DFT results

| formula | symmetry | case | method | remark | result | experimental value |
|---|---|---|---|---|---|---|
| YGa2Al2N5 | Cm | - | PET-OMAD-S+D3(BJ) (machine-learned potential) | - | min. optical phonon freq. at Γ (imag. as negative) 147.4 cm^-1 | - |
| Mn3Fe3Sn2 | P-6m2 | - | GGA-PBE | doubtful: it includes the strain energy of another functional's geometry | ΔEf 0.12 eV/atom | - |
| 6H-SiC | P63mc | started as P63mc | GGA-PBE | doubtful: it includes the strain energy of another functional's geometry | ΔEf -0.24 eV/atom | formation enthalpy = -65.2 kJ/mol (6H, 298 K) |
| MoCTe | Cmc21 | - | LDA | - | near-Fermi-level density of states (DOS, window half-width ≈ 0.2 eV) 0.529 states/eV per atom | - |
| CaAl2ZrO6 | P4/mmm | - | GGA-PBEsol | - | C13 112.9 GPa; C33 384.9 GPa; C44 138.8 GPa; polycrystalline Poisson's ratio ν (Hill average) 0.224; longitudinal sound velocity vl (polycrystalline) 9.063 km s⁻¹; transverse sound velocity vt of the polycrystalline aggregate 5.402 km s⁻¹ | - |
| PbZnSeTe | P3m1 | - | GGA-PBE | - | ΔEf -0.41 eV/atom | - |
| CdSnP2 chalcopyrite | - | - | GGA-PBEsol | - | V/N 25.1 Å³/atom | - |
| Hf3ZrN4 | C2/m | -1% uniaxial strain along [001] | GGA-PBEsol | - | near-Fermi-level density of states (DOS, window half-width ≈ 0.2 eV) 0.296 states/eV per atom; energy difference ΔE with respect to the unstrained lattice 1.335 meV per atom; uniaxial stress σ (positive in tension) -3.771 GPa | - |